According to r²SCAN, the V(Sn)^{0} defect in Ge11Sn [R3] (simulation box of 48 atoms) has a density of states N(E) averaged over approximately EF ± 0.4 eV of 0.158 states/eV per atom.

According to r2SCAN+SOC, the V(Sc)^{0} defect in Au2RhSc [P4/mmm] (simulation box of 32 atoms) has a density of states N(E) averaged over approximately EF ± 0.4 eV of 0.364 states/eV per atom.

At the r²SCAN level, NbTa4W11 [P-4m2] shows a density of states N(E) averaged over approximately EF ± 0.4 eV of 0.461 states/eV per atom.

According to SOGGA, the C(B) defect in BCuTi [Cmcm] (sublattice concentration 1/10) has a density of states N(E) averaged over approximately EF ± 0.4 eV of 0.298 states/eV per atom.

At the r2SCAN+rVV10 level, HfO8TiV2 [Cmmm] shows a density of states N(E) averaged over approximately EF ± 0.4 eV of 0.187 states/eV per atom, a spin polarization near the Fermi level of 98.23 % and a max. atomic spin moment ms of 0.882 Bohr magnetons.

According to HSE06, the Y(Ca) defect (next to 6 Ca and 8 Pd) in Ca3LaPd4 [P4/mmm] (sublattice concentration 1/12) has a density of states N(E) averaged over approximately EF ± 0.4 eV of 0.326 states/eV per atom.

At the vdW-DF2 level, Ge3Ir2Ti3 [P-62m] (remark: doubtful: the average over energy may be far from the value at the Fermi level itself, and can even change the other way) shows a density of states N(E) averaged over approximately EF ± 0.4 eV of 0.733 states/eV per atom.

At the PBEsol level, Al substituting for Zn in Ba2CoZnN [P4/mmm] (1 in 6) shows a density of states N(E) averaged over approximately EF ± 0.4 eV of 0.622 states/eV per atom.

According to r2SCAN+rVV10, the Si(Al) defect (site 2 of 3) in Al6Ga2Sr [P4/mmm] (sublattice concentration 1/24) has a density of states N(E) averaged over approximately EF ± 0.4 eV of 0.406 states/eV per atom.

According to HSE06, IrRh3 [I4/mmm] has a density of states N(E) averaged over approximately EF ± 0.4 eV of 0.859 states/eV per atom.

At the TASK level, the V(Zn)^{0} defect (14-fold site) in Au2RhZn3 [P4/mmm] (simulation box of 24 atoms) shows a density of states N(E) averaged over approximately EF ± 0.4 eV of 0.266 states/eV per atom.

At the r²SCAN level, the Pb(Al) defect (site 9 of 9) in AgAl9CuPt [P4mm] (sublattice concentration 1/36) shows a density of states N(E) averaged over approximately EF ± 0.4 eV of 0.293 states/eV per atom.

According to r2SCAN+rVV10, the Ag(Pd) defect in Be12Pd [I4/mmm] (sublattice concentration 1/4) has a density of states N(E) averaged over approximately EF ± 0.4 eV of 0.173 states/eV per atom.

According to r2SCAN+rVV10, a neutral Ta vacancy (site 3 of 3) in Ta3WS7Se [Cm] (36-atom cell) has a density of states N(E) averaged over approximately EF ± 0.4 eV of 0.487 states/eV per atom.

According to r²SCAN, a neutral As-on-Zr antisite (14-fold site) in Zr6RhAs2 [P31m] (27-atom cell) has a density of states N(E) averaged over approximately EF ± 0.4 eV of 0.661 states/eV per atom.

At the PBEsol level, the Ni(Si) defect in ScSi4TiZr4 [P4/m] (sublattice concentration 1/16) shows a density of states N(E) averaged over approximately EF ± 0.4 eV of 0.860 states/eV per atom.

According to r²SCAN, Ni7Pd2Rh [C2] has a density of states N(E) averaged over approximately EF ± 0.4 eV of 1.093 states/eV per atom, a spin polarization near the Fermi level of -71.54 %, a max. atomic spin moment ms of 0.907 Bohr magnetons and an energy relative to the composition-weighted average of Rh4Pd and Ni4Pd in their Immm forms of -9.365 meV atom⁻¹.

At the HSE06 level, the V(Ta)^{0} defect in Fe4ScTa [F-43m] (simulation box of 24 atoms) shows a density of states N(E) averaged over approximately EF ± 0.4 eV of 0.516 states/eV per atom, a spin polarization near the Fermi level of -14.83 %, a net spin magnetization integrated over the cell of 32.68 Bohr magnetons and a max. atomic spin moment ms of 2.842 Bohr magnetons.

At the PBEsol level, the V(Pt)^{0} defect in Ge2Pt [P-1] (simulation box of 36 atoms) shows a density of states N(E) averaged over approximately EF ± 0.4 eV of 0.413 states/eV per atom.

At the LDA level, Co8FeNi3 [P-31m] shows a density of states N(E) averaged over approximately EF ± 0.4 eV of 1.270 states/eV per atom, a spin polarization near the Fermi level of -48.23 % and a max. atomic spin moment ms of 2.338 Bohr magnetons.

According to HSE06, the C(i)^{0} defect in Mo2NbO10V [P4mm] (simulation box of 28 atoms) has a density of states N(E) averaged over approximately EF ± 0.4 eV of 0.098 states/eV per atom, a spin polarization near the Fermi level of -30.06 %, a net spin magnetization integrated over the cell of 2 Bohr magnetons and a max. atomic spin moment ms of 0.738 Bohr magnetons.

At the PBEsol level, the Ge(Sn) defect in In2Rh2Sn [P4/mbm] (sublattice concentration 1/6) shows a density of states N(E) averaged over approximately EF ± 0.4 eV of 0.449 states/eV per atom.

At the LDA level, the Ge(Sn) defect (site 1 of 2) in AgCu4Ni8Sn3 [Pmmm] (sublattice concentration 1/6) shows a density of states N(E) averaged over approximately EF ± 0.4 eV of 0.490 states/eV per atom.

At the MS-PBEl level, AuSbSn4 [C2/c] shows a density of states N(E) averaged over approximately EF ± 0.4 eV of 0.476 states/eV per atom.

At the HSE06 level, the Pt(Ru)^{0} defect in PdPt4Ru [P4/mmm] (simulation box of 54 atoms) shows a density of states N(E) averaged over approximately EF ± 0.4 eV of 0.945 states/eV per atom.

According to OFR2, Al2AsSb [Cm] has a density of states N(E) averaged over approximately EF ± 0.4 eV of 0.310 states/eV per atom.

At the LDA level, the V(O)^{0} defect in F8Fe3H4O2 [C2/m] (simulation box of 34 atoms) (remark: not the ground state) shows a density of states N(E) averaged over approximately EF ± 0.4 eV of 0.448 states/eV per atom, a spin polarization near the Fermi level of -92.60 %, a net spin magnetization integrated over the cell of 27.88 Bohr magnetons and a max. atomic spin moment ms of 4.053 Bohr magnetons.

At the MGGAC level, As3Hg4K [P4/mmm] shows a density of states N(E) averaged over approximately EF ± 0.4 eV of 0.275 states/eV per atom.

At the rVV10 level, Sb substituting for Se in Ge2SSe [P3m1] (1 in 9) shows a density of states N(E) averaged over approximately EF ± 0.4 eV of 0.122 states/eV per atom.

According to r²SCAN, BaSrFe4Se8 [P4/m] (remark: not the ground state) has a density of states N(E) averaged over approximately EF ± 0.4 eV of 0.485 states/eV per atom, a spin polarization near the Fermi level of 58.05 % and a max. atomic spin moment ms of 2.824 Bohr magnetons.

At the AM05 level, the C(i)^{0} defect in Al5Ni2Ti [I4/mmm] (simulation box of 32 atoms) shows a density of states N(E) averaged over approximately EF ± 0.4 eV of 0.321 states/eV per atom.

At the LDA level, a neutral O interstitial in Ti6Sn2O [P-3m1] (27-atom cell) shows a density of states N(E) averaged over approximately EF ± 0.4 eV of 0.899 states/eV per atom.